Computed values

Q: What does r²SCAN give for AgSmSi (P-62m)?
A: The density is 7.58 g/cm³, the energy above competing phases is -19 meV/atom and the states at Fermi level is 0.13 per eV per atom.

Q: What does r2SCAN+rVV10 give for the (110) surface plane of HgTl2SiSe4 (I-42m) (remark: may be polar)?
A: The surface energy is 0.6 J/m².

Q: What does r²SCAN give for the (11-1) surface plane of wolframite-type MoNiO4?
A: The surface energy is 0.9 J/m².

Q: What does r2SCAN+rVV10 give for Ag16Zn8CoSn7Te8S24 (Cm)?
A: The shear modulus is 16 GPa and the Young's modulus is 45 GPa.

Q: What does r2SCAN+rVV10 give for spinel Rh2MnO4?
A: The net magnetic moment is 0.0 μB per atom.

Q: What does r²SCAN give for InPtK2 (R3m)?
A: The shear modulus is 3 GPa and the Young's modulus is 8 GPa.

Q: What does r2SCAN+rVV10 give for MnGe3S8F48 (C2/m)?
A: The density is 2.88 g/cm³, the energy above competing phases is 14 meV/atom and the cohesive energy is 3.48 eV/atom.

Task: estimate the r2SCAN+rVV10 result for the (111) surface plane of PbS (Pnma) (remark: perhaps lowered by a distortion).
Answer: surface energy 0.3 J/m²

Task: estimate the HSE result for ZnCa4O5 (I4).
Answer: theoretical least direct gap 4.94 eV

Q: What does r²SCAN give for the (10-1) surface of Ba15ZnO4F24 (Cm)?
A: The surface energy is 0.4 J/m².

Q: What does r²SCAN give for G-type La2Si2O7?
A: The bulk modulus is 88 GPa.

Task: estimate the r²SCAN result for SrIr (Cmcm).
Answer: bulk modulus 63 GPa